| crystal | space group | functional | result |
|---|---|---|---|
| orthorhombic Sr3Cu3Zn | Cmcm, No. 63 | r2SCAN | unscreened Drude plasma energy 2.77 eV; unscreened plasma energy (minimum over polarisation directions) 1.79 eV; lowest plasmon energy 7.62 eV; negative of the ratio of the real to the imaginary part of the permittivity at 633 nm 0.91; α_s (opaque sample) 31 %; luminous transmittance T_lum for a 10 nm thin film 40 % |
| trigonal Pt2AuZn7 | P3m1, No. 156 | r2SCAN | unscreened Drude plasma energy 6.86 eV; unscreened plasma energy (minimum over polarisation directions) 5.84 eV; lowest plasmon energy 12.77 eV; negative of the ratio of the real to the imaginary part of the permittivity at 633 nm 2.2; α_s (opaque sample) 20 %; luminous transmittance T_lum for a 10 nm thin film 36 % |
| Mg3Pt12Sn | P4/mmm | r2SCAN | unscreened Drude plasma energy 4.39 eV; unscreened plasma energy (minimum over polarisation directions) 3.47 eV; lowest plasmon energy 19.59 eV; negative of the ratio of the real to the imaginary part of the permittivity at 633 nm 0.14; α_s (opaque sample) 35 %; luminous transmittance T_lum for a 10 nm thin film 15 % |
| monoclinic Zr4Ir2In5 | P2/m, No. 10 | r2SCAN | unscreened Drude plasma energy 3.42 eV; unscreened plasma energy (minimum over polarisation directions) 2.14 eV; lowest plasmon energy 13.67 eV; α_s (opaque sample) 42 %; luminous transmittance T_lum for a 10 nm thin film 21 %; hyperbolic bandwidth 0.00 eV |
| orthorhombic Ta4RhIr3 | Pmmm, No. 47 | r2SCAN | unscreened Drude plasma energy 7.12 eV; unscreened plasma energy (minimum over polarisation directions) 6.91 eV; α_s (opaque sample) 38 %; luminous transmittance T_lum for a 10 nm thin film 19 %; hyperbolic bandwidth 0.00 eV; mean interband ε″ (800–2500 nm) 14 |
| orthorhombic MgRuP | Pnma, No. 62 | r2SCAN | unscreened Drude plasma energy 3.70 eV; unscreened plasma energy (minimum over polarisation directions) 3.14 eV; lowest plasmon energy 20.72 eV; α_s (opaque sample) 52 %; luminous transmittance T_lum for a 10 nm thin film 31 %; hyperbolic bandwidth 0.00 eV |
| cubic Y2IrAg | Fm-3m, No. 225 | r2SCAN | unscreened Drude plasma energy 4.96 eV; lowest plasmon energy 10.35 eV; negative of the ratio of the real to the imaginary part of the permittivity at 633 nm 0.06; α_s (opaque sample) 43 %; luminous transmittance T_lum for a 10 nm thin film 41 %; mean interband ε″ (800–2500 nm) 27 |
| rhombohedral Sc4Cu2GaAl | R-3m, No. 166 | r2SCAN | unscreened Drude plasma energy 3.08 eV; lowest plasmon energy 13.76 eV; α_s (opaque sample) 49 %; luminous transmittance T_lum for a 10 nm thin film 30 %; hyperbolic bandwidth 0.00 eV; mean interband ε″ (800–2500 nm) 22 |
| monoclinic Sr2Ag6GaAl | C2/m, No. 12 | r2SCAN | unscreened Drude plasma energy 3.83 eV; unscreened plasma energy (minimum over polarisation directions) 3.67 eV; lowest plasmon energy 8.11 eV; negative of the ratio of the real to the imaginary part of the permittivity at 633 nm 0.79; α_s (opaque sample) 30 %; luminous transmittance T_lum for a 10 nm thin film 33 % |
| La2MgZn3Ga4 | P-4m2 | r2SCAN | unscreened Drude plasma energy 4.41 eV; unscreened plasma energy (minimum over polarisation directions) 3.81 eV; lowest plasmon energy 13.17 eV; negative of the ratio of the real to the imaginary part of the permittivity at 633 nm 0.10; α_s (opaque sample) 40 %; luminous transmittance T_lum for a 10 nm thin film 20 % |
| hexagonal Zr3PtCu2Al3 | P-62m, No. 189 | r2SCAN | unscreened Drude plasma energy 2.53 eV; unscreened plasma energy (minimum over polarisation directions) 1.97 eV; lowest plasmon energy 16.27 eV; α_s (opaque sample) 45 %; luminous transmittance T_lum for a 10 nm thin film 23 %; hyperbolic bandwidth 0.00 eV |
| orthorhombic ScRu2Sn2 | Pmmn, No. 59 | r2SCAN | unscreened Drude plasma energy 3.77 eV; unscreened plasma energy (minimum over polarisation directions) 2.86 eV; lowest plasmon energy 15.57 eV; α_s (opaque sample) 46 %; luminous transmittance T_lum for a 10 nm thin film 33 %; hyperbolic bandwidth 0.00 eV |